First-principles data

Q: What does r²SCAN with the gap of HSE06, with independent particles give for Bi3Ir8Sb5Se5S3 [R3]?
A: The extinction coefficient k of the film at 365 nm is 2.40 and the thin-film refractive index (n) at λ = 365 nm is 4.05.

Task: estimate the r²SCAN, with independent particles result for Sc5MgOs4 [P4/m].
Answer: extinction coefficient k of the film at 365 nm 2.72 and thin-film refractive index (n) at λ = 365 nm 3.37

Task: estimate the r²SCAN with the gap of HSE06, with independent particles result for half-Heusler TaPtGa.
Answer: extinction coefficient k of the film at 365 nm 4.16 and thin-film refractive index (n) at λ = 365 nm 4.09

Task: estimate the r²SCAN+rVV10 with the gap of HSE06, with independent particles result for HgCdAs4 [Pc].
Answer: extinction coefficient k of the film at 365 nm 1.79 and thin-film refractive index (n) at λ = 365 nm 3.17

Task: estimate the r²SCAN with the gap of HSE06, with independent particles result for Ca5Ga2Sb6 [Pbam].
Answer: extinction coefficient k of the film at 365 nm 2.55 and thin-film refractive index (n) at λ = 365 nm 3.57

Q: What does r²SCAN with the gap of HSE06, with independent particles give for BiGeSe3 [R-3]?
A: The extinction coefficient k of the film at 365 nm is 2.13 and the thin-film refractive index (n) at λ = 365 nm is 4.09.

Task: estimate the r²SCAN, with independent particles result for TaW3C4 [P-6m2].
Answer: extinction coefficient k of the film at 365 nm 2.17 and thin-film refractive index (n) at λ = 365 nm 4.12

Q: What does r²SCAN, with independent particles give for Sr2AuSi3 [Fmmm]?
A: The extinction coefficient k of the film at 365 nm is 2.26 and the thin-film refractive index (n) at λ = 365 nm is 2.91.

Task: estimate the r²SCAN with the gap of HSE06, with independent particles result for ScRhTe [F-43m].
Answer: extinction coefficient k of the film at 365 nm 2.08 and thin-film refractive index (n) at λ = 365 nm 3.30

Task: estimate the r²SCAN with the gap of HSE06, with independent particles result for Mg3BiN [P6_3/mmc].
Answer: extinction coefficient k of the film at 365 nm 2.40 and thin-film refractive index (n) at λ = 365 nm 3.89

Task: estimate the r²SCAN, with independent particles result for GaAlBi2 [P-4m2].
Answer: extinction coefficient k of the film at 365 nm 2.86 and thin-film refractive index (n) at λ = 365 nm 3.97

Task: estimate the r²SCAN, with independent particles result for Ti3W2ReSi12 [P2].
Answer: extinction coefficient k of the film at 365 nm 2.37 and thin-film refractive index (n) at λ = 365 nm 3.95

Task: estimate the r²SCAN with the gap of HSE06, with independent particles result for Sc3Hf6Ir6PdPt2Bi3Sb6 [Imm2].
Answer: extinction coefficient k of the film at 365 nm 2.29 and thin-film refractive index (n) at λ = 365 nm 4.10

Task: estimate the r²SCAN, with independent particles result for Sc2RuAl [Fm-3m].
Answer: extinction coefficient k of the film at 365 nm 2.84 and thin-film refractive index (n) at λ = 365 nm 3.25

Task: estimate the r²SCAN+U with the gap of HSE06, with independent particles result for La3WO7 [P2_1/m].
Answer: extinction coefficient k of the film at 365 nm 0.05 and thin-film refractive index (n) at λ = 365 nm 2.39

Task: estimate the r²SCAN, with independent particles result for Sn5SiO3 [P2_1].
Answer: extinction coefficient k of the film at 365 nm 2.44 and thin-film refractive index (n) at λ = 365 nm 2.86

Q: What does r²SCAN, with independent particles give for SrIn2As2 [P6_3/mmc]?
A: The extinction coefficient k of the film at 365 nm is 2.57 and the thin-film refractive index (n) at λ = 365 nm is 3.86.

Q: What does r²SCAN+rVV10 with the gap of HSE06, with independent particles give for Sc2Ge2Se5 [P-3m1]?
A: The extinction coefficient k of the film at 365 nm is 3.47 and the thin-film refractive index (n) at λ = 365 nm is 3.36.

Task: estimate the r²SCAN+rVV10 with the gap of HSE06, with independent particles result for RuSiSe [P21/c].
Answer: extinction coefficient k of the film at 365 nm 1.64 and thin-film refractive index (n) at λ = 365 nm 4.04

Q: What does r²SCAN with the gap of HSE06, with independent particles give for Sc2Ni2GeTe [I-42d]?
A: The extinction coefficient k of the film at 365 nm is 2.30 and the thin-film refractive index (n) at λ = 365 nm is 3.36.

Task: estimate the r²SCAN with the gap of HSE06, with independent particles result for Bi2O2Te [I4/mmm].
Answer: extinction coefficient k of the film at 365 nm 2.23 and thin-film refractive index (n) at λ = 365 nm 3.77

Q: What does r²SCAN, with independent particles give for ScCuGe [F-43m]?
A: The extinction coefficient k of the film at 365 nm is 2.51 and the thin-film refractive index (n) at λ = 365 nm is 3.10.

Q: What does r²SCAN+U with the gap of HSE06, with independent particles give for Ruddlesden–Popper Sr3V2O7 [I4/mmm]?
A: The extinction coefficient k of the film at 365 nm is 0.00 and the thin-film refractive index (n) at λ = 365 nm is 2.45.

Q: What does r²SCAN with the gap of HSE06, with independent particles give for SrCaIn4As4 [P-3m1]?
A: The extinction coefficient k of the film at 365 nm is 2.35 and the thin-film refractive index (n) at λ = 365 nm is 4.19.